## TiO2(B), +1.5% [001]/[010] shear strain
HSE06 results
theoretical electronic band gap: 4.37 eV
experiment: TiO2 (TiO2 (B), C2/m): band gap 3.0 eV (n-type)